[r2SCAN+SOC] Ti5NbAl2C4 in No. 156, neutral v(C) (site 4 of 4), 48-atom cell: density of states within about 0.4 eV of the Fermi level = 0.354 states/eV per atom
[DFT-r2SCAN] Li2CaGe in No. 225: lattice constant a = 6.589 Å
[r2SCAN+SOC] Ir5InGa4(101) in No. 123, 11.8 Å film: computed band gap = 0.00 eV
[DFT-r2SCAN] Co2AlSi(110) in No. 225, 3.9 Å film: density of states within about 0.2 eV of the Fermi level = 0.384 states/eV per atom, spin polarisation near the Fermi level = -17.62 %, largest spin moment on one atom = 1.124 μB
[SCAN+rVV10] Li2CaThTe4 in No. 10, neutral Cu(i), 32-atom cell, from the pure elements (remark: doubtful: it includes the strain energy of another functional's geometry): formation energy = 0.91 eV
[DFT-r2SCAN] Ag2CuZn3(010) in No. 65, 12.6 Å film: density of states within about 0.2 eV of the Fermi level = 0.260 states/eV per atom
[DFT-PBEsol] Cs2Li3I5 in C2/m: shear modulus (Hill average) = 6.07 GPa, Young's modulus (Hill average) = 15.62 GPa, Poisson's ratio (Hill average) = 0.286
[HSEsol] LaPd5Al2 in I4/mmm: computed band gap = 0.00 eV